CaBi7V8O32 [P1] was studied in r²SCAN, where its magnetization M equals 0.0 μB/atom.